Simulation summary

* CeCoC$_2$(010) slab (Cc), slab thickness = 13.0 Å: HSE06 density of states within about 0.2 eV of the Fermi energy 0.320 states/eV per atom
* RhZn$_2$Al$_6$ (P31m), neutral Al-site vacancy (4-fold site), 27-atom supercell, elemental reference states: PBEsol energy of formation 1.38 eV
* HfTaSi$_2$C$_4$(11$\bar{2}$0) slab (P3m1), slab thickness = 6.5 Å: r²SCAN+SOC VBM depth below vacuum 3.99 eV
* MnAu$_2$Al (P4/mmm), neutral antisite Mn on the Al sublattice, 32-atom host supercell: r2SCAN (remark: not the ground state) density of states within about 0.4 eV of the Fermi energy 0.384 states/eV per atom, spin polarization ratio near the Fermi energy -24.87 %, total spin magnetic moment of the cell 38.18 μB, maximum spin magnetic moment on a single atom 4.277 μB
* Rb$_2$AgBr$_3$ (Pnma), Pt substituting for Ag, substituted fraction x = 1/8: HSE06 (remark: doubtful) theoretical widest gap in the density of states around E$_F$ 2.042 eV
* La2Ag2Al3 (C2/m), Pb substituting for Al (5-fold site), 1 in 12: r2SCAN substitution energy 0.13 eV
* RhPt$_3$Al$_4$ (R3), Zn substituting for Al (next to 6 Al, 5 Pt and 2 Rh), substituted fraction x = 1/16: MS0 density of states within about 0.4 eV of the Fermi energy 0.427 states/eV per atom
* TiTaO4 (P21/c): PBEsol lowest Γ-point phonon frequency excluding acoustic modes (imaginary reported as negative) 78.97 cm⁻¹
* Sr$_2$Ca$_2$La$_4$In$_7$Sn (Cm), closely spaced dopants: GAM density of states within about 0.4 eV of the Fermi energy 0.850 states/eV per atom
* Co8ZnCdSi6 (R3): PET-OMat-S (machine-learned potential) Θ$_D$ (elastic) 484.1 K
* Mn$_3$Si(001) slab (Pmmn), slab thickness = 4.2 Å: PBEsol+DMFT (remark: doubtful: the cells may differ in a second way, such as a distortion that only some of them made, so their differences needn't come from the stated change) largest paramagnetic-state d-shell local moment at long times 2.702 μB, maximum short-time (τ = 0) d-shell moment 3.107 μB
* GeSi8C (Imm2), P substituting for Si (site 5 of 8), 1 in 40: OFR2 (remark: doubtful: it includes the strain energy of another functional's geometry) substitution energy 0.01 eV
* HfSn$_2$S$_6$ (C2/m), ultrathin sheet, N = 2 layers: r²SCAN+D3(BJ) electron affinity 5.56 eV
* Sr3Pt4Ge2 (C2/m), (001) surface, 8.5 Å film: HSEsol theoretical VBM–CBM gap 0.00 eV
* NaAg$_2$InCl$_6$ (R3): r2SCAN E$_{form}$ -1.23 eV per atom
* CaBiO3 (C2/c): N12-SX theoretical widest gap in the density of states around E$_F$ 1.905 eV, theoretical E$_{LUMO}$ − E$_{HOMO}$ 1.905 eV
* Sc$_2$Pd$_2$Sn(0001) slab (R$\bar{3}$m), slab thickness = 14.7 Å: HSE06 theoretical VBM–CBM gap 0.00 eV
* MgCu$_5$ (F$\bar{4}$3m), Zn substituting for Mg, substituted fraction x = 1/4: GAM density of states within about 0.4 eV of the Fermi energy 0.335 states/eV per atom
* Au$_2$Al (Cmc2$_1$): SevenNet-l3i5 (machine-learned potential) volume 17.4 Å³/atom
* Cs2UO4 (I4/mmm), Nb substituting for U, 1 in 5: DD-r²SCANH total spin magnetic moment of the cell 1 μB
* orthorhombic MnNiGe (Pnma): HSE06 (remark: doubtful: it includes the strain energy of another functional's geometry) E$_{form}$ -0.30 eV per atom
* YIrGe(110) slab (Pnma), slab thickness = 3.6 Å: optB88-vdW electron work function 3.47 eV
* Nb$_6$CN$_2$, (10$\bar{1}$0)-cut slab, around 9 Å in thickness, indices relative to the ordered structure's axes, outermost Nb exchanged for Ti: optB88-vdW theoretical VBM–CBM gap 0.00 eV
* Y$_3$NiCu$_2$Al$_3$ (P$\bar{6}$2m): PET-OMat-S (machine-learned potential) E$_{form}$ -0.52 eV per atom
* Y$_2$TeSe (P6$_3$/mmc), S substituting for Se, substituted fraction x = 1/8: r2SCAN unit-cell edge length a 4.139 Å, c-axis lattice parameter 14.18 Å, mean dopant-site bond length (CN = 6) 2.720 Å, volume change per atom -0.690 %
* In$_3$Ga$_3$Al$_2$P$_8$ (Pmm2), Ge substituting for P (next to 1 Al, 1 Ga and 2 In), substituted fraction x = 1/16: HSE06 theoretical widest gap in the density of states around E$_F$ 1.363 eV, theoretical E$_{LUMO}$ − E$_{HOMO}$ 0.000 eV
* Ta3MoS6Se2 (Imm2), Sb substituting for S (site 2 of 3), 1 in 12: PET-MAD-S 1.6 (machine-learned potential) (remark: doubtful: it includes the strain energy of another functional's geometry) substitution energy 2.62 eV
* Hf$_2$Co$_7$NiGa$_6$ (Fmm2): r2SCAN reflectivity at 589 nm 50.57 %, n at 589 nm 3.493, k (589 nm) 2.842, n at 193 nm 2.009, k (193 nm) 2.184
* Al$_2$AsSb(11$\bar{2}$0) slab (P3m1), slab thickness = 8.3 Å: PBEsol electron affinity 3.94 eV
* Ag$_7$Al (I4/mmm): EAM (force field) volume 17.0 Å³/atom
* WPt$_4$ (I4/m): PET-MAD-S 1.6 (machine-learned potential) polycrystalline shear modulus in the Voigt-Reuss-Hill approximation 110.4 GPa, Hill-averaged Young's modulus 289.9 GPa, C$_{11}$ 386.9 GPa, C$_{12}$ 178.5 GPa, C$_{13}$ 204.9 GPa, C$_{33}$ 370.0 GPa
* Li$_2$SrSnSe$_4$(100) slab (I$\bar{4}$2m), slab thickness = 7.0 Å: PBEsol electron affinity 4.09 eV